First-principles data

PBE+SOC predicts that B2 ZrRu [No. 221] (remark: doubtful) has a mean Fermi speed of 6.006 10⁵ m/s.
PBEsol+D3(BJ) predicts that lanthanum monotelluride (LaTe) [No. 194] has a mean Fermi speed of 3.668 10⁵ m/s.
BLYP gives B2 IrAl [Pm-3m] a mean Fermi speed of 3.977 10⁵ m/s.
PBEsol predicts that D022 VAl3 [I4/mmm] (+4.5% uniaxial strain along [110], other dimensions held) has a mean Fermi speed of 2.029 10⁵ m/s, a strain energy per atom of 24.72 meV per atom and a uniaxial stress (tension positive) of 11.39 GPa.
PBEsol gives L12 AuCu3 [No. 221] (under an applied pressure of 12 GPa) (remark: doubtful) a mean Fermi speed of 8.358 10⁵ m/s.
LDA predicts that HfAu2Zn [No. 225] (remark: doubtful) has a mean Fermi speed of 7.401 10⁵ m/s.
AM05 predicts that zirconium monosulfide (ZrS) [No. 129] (remark: doubtful) has a mean Fermi speed of 5.004 10⁵ m/s.
LDA predicts that Ni3Si [Pm-3m] has a mean Fermi speed of 1.696 10⁵ m/s.
PBE gives B2 HfRu [No. 221] (remark: doubtful) a mean Fermi speed of 6.619 10⁵ m/s.
WC gives TiCoCu2 [No. 99] a mean Fermi speed of 2.726 10⁵ m/s.
r2SCAN predicts that B2 cobalt monoaluminide (remark: doubtful) has a mean Fermi speed of 2.932 10⁵ m/s.
MS2 predicts that HfAu2Al [No. 225] (remark: doubtful) has a mean Fermi speed of 8.142 10⁵ m/s.
PBE gives α-ditantalum carbide [No. 164] (uniaxial strain ε = +3% along [0001]) (remark: doubtful) a mean Fermi speed of 3.830 10⁵ m/s.
PBEsol predicts that TaMoW2 [P4/mmm] (remark: doubtful) has a mean Fermi speed of 7.887 10⁵ m/s.
PBEsol predicts that CaBa3 [No. 221] (remark: doubtful) has a mean Fermi speed of 2.054 10⁵ m/s.
r2SCAN gives In2NSb [No. 160] (lattice parameters set to In2NAs values) (remark: doubtful) a mean Fermi speed of 4.702 10⁵ m/s.
r2SCAN gives Ti2CuAg [No. 123] (remark: doubtful) a mean Fermi speed of 3.133 10⁵ m/s.
PBE predicts that CrB-type CaSi [Cmcm] (at 6 GPa) (remark: doubtful) has a mean Fermi speed of 3.447 10⁵ m/s.
PBE gives zirconium(III) nitride (ZrN) [No. 194] (remark: doubtful) a mean Fermi speed of 4.580 10⁵ m/s.
PBE predicts that Ag3In [No. 25] (remark: doubtful) has a mean Fermi speed of 10.17 10⁵ m/s.
LDA predicts that CsCl-type TiFe (lattice parameters set to TiRu values) has a mean Fermi speed of 3.894 10⁵ m/s and a largest atomic spin magnetic moment of 0.000 Bohr magnetons.
LDA gives CsCl-type MgPd (remark: doubtful) a mean Fermi speed of 6.183 10⁵ m/s.
r2SCAN gives MoRu2Al [Fm-3m] a mean Fermi speed of 2.357 10⁵ m/s.
PW91 gives elemental lead (Pb) [No. 141] (remark: doubtful) a mean Fermi speed of 11.09 10⁵ m/s.